LAK on r2SCAN geometries predicts that an In atom (neighbours O at 2.12, 2.13, 2.20, 2.22, 2.24 and 2.40 Å; nearest metal Zn at 3.06 Å; 4.86 Å from the defect) at an O vacancy (charge +1; the missing O was bonded to 2 In and 1 Zn; nearest metals In at 2.0 Å, In at 2.0 Å, Zn at 2.2 Å, Zn at 3.1 Å and Ga at 3.1 Å) in amorphous InGaZnO4 of low density (5.24 g/cm³) (remark: a learned potential made the glass; this form is never the stable one in HSE06) has a net s spin on the atom (in its PAW sphere) of 0.003 electrons, a net p spin on the atom (in its PAW sphere) of 0.001 electrons and a net d spin on the atom (in its PAW sphere) of 0.000 electrons.